HSE06 gives C$_2$Na$_2$Pt in P-3m1, No. 164 a calculated band gap of 0.91 eV. HSE06 predicts that Al$_2$Ga$_7$O$_{15}$Sc in R-3, No. 148 has a calculated band gap of 5.25 eV.